DFT results

Compound & Space group & System & Functional & Remark & Result & measured \\
\hline
MnFeTe$_{2}$ & P-3m1, trigonal & - & MACE-MPA-0 (machine-learned potential) & - & bulk elastic modulus 45 GPa & - \\
MoVS$_{4}$ & P-6m2, hexagonal & As replacing S (next to 3 Mo), 25% As & MS2 & - & density of states N(E) averaged over approximately E$_{F}$ ± 0.4 eV 0.706 states/eV per atom & - \\
ordered Cd$_{0.5}$Zn$_{0.5}$O & P3m1, trigonal & neutral Li interstitial defect, 36-atom cell, from the pure elements & PBEsol+D3(BJ) & doubtful: it includes the strain energy of another functional's geometry & formation energy E$_{f}$ -1.82 eV & - \\
HfZr$_{2}$SSe$_{5}$ & Cm, monoclinic & - & PBE+D3(BJ) & doubtful: the gap is so narrow that the bands may be inverted & electron effective mass m* 0.43 m0 & - \\
sphalerite ZnSe(110) surface & - & 6.0 Å film & TPSS & - & valence band maximum below the vacuum level 5.70 eV & ionisation energy 6.82 eV ((110) face, photothreshold) \\
MoSTe & P-3m1, trigonal & Bi replacing Te, 1 in 8 & PBE+D3(BJ) & - & cell length a 3.328 Å; lattice constant c 12.90 Å; average distance from the impurity site to the 3 nearest atoms 2.864 Å; volume change per atom 0.279 % & - \\
ordered Si$_{0.5}$Sn$_{0.25}$Ge$_{0.25}$ & P-4m2, tetragonal & - & PET-OMAD-S (machine-learned potential) & - & modulus of rigidity (Hill average) 36.39 GPa; VRH Young's modulus 92.16 GPa; ΔH$_{mix}$ relative to SiSn (F-43m) and SiGe (F-43m) 28.24 meV/atom; Hill-averaged Poisson ratio 0.266; longitudinal wave velocity of the polycrystalline aggregate 5.162 km s⁻¹; S-wave velocity of the polycrystalline material 2.913 km s⁻¹ & - \\
HfSnO$_{4}$(110) surface & I4$_{1}$md, tetragonal & 7.2 Å film & HSE06@PBE & - & theoretical band-gap energy 4.00 eV & - \\
ordered GaTe$_{0.5}$Se$_{0.5}$ & - & neutral Se on the Ga site (next to 1 Ga and 3 Te) in a sheet, 64-atom cell, from the pure elements & MACE-MPA-0+D3(BJ) (machine-learned potential) & - & formation energy E$_{f}$ 1.82 eV & - \\
strontiofluorite (SrF$_{2}$) & - & (311) face, 10.4 Å film & DFT (r2SCAN) & doubtful: it includes the strain energy of another functional's geometry & surface energy 1.04 J/m2 & SrF2 (fluorite, Fm-3m): surface energy 0.42 J/m² (controlled cleavage) \\
PdNiSi$_{2}$(010) surface & Pmn2$_{1}$, orthorhombic & 16.1 Å film & DFT (PBE) & - & E$_{vac}$ − E$_{F}$ 4.79 eV & - \\
Mo$_{2}$CSi(100) surface & Pmn2$_{1}$, orthorhombic & 4.5 Å film & DFT (r2SCAN) & - & E$_{vac}$ − E$_{F}$ 4.28 eV & - \\
rhombohedral Bi$_{2}$Se$_{3}$ & - & - & GFN1-xTB (tight binding) & - & C$_{44}$ 17.64 GPa; Hill-averaged Poisson ratio 0.342 & - \\
Sn$_{2}$Ge$_{2}$S$_{5}$Se$_{3}$ & - & 2D form & DFT (PBEsol) & doubtful & valence band maximum below the vacuum level 5.85 eV & - \\
ordered W$_{0.5}$Mo$_{0.5}$Al$_{5}$ & P312, trigonal & Ga replacing Al (site 4 of 5), 1 in 30 & DFT (PBEsol) & doubtful: it includes the strain energy of another functional's geometry & substitution energy 0.31 eV & - \\
ordered Sc$_{0.5}$In$_{0.5}$N & R-3m, rhombohedral & neutral Sc on the In site, 28-atom cell & DFT (PBE) & - & theoretical width of the largest electronic gap close to E$_{F}$ 1.761 eV; theoretical gap between the highest occupied and lowest unoccupied levels 1.761 eV & - \\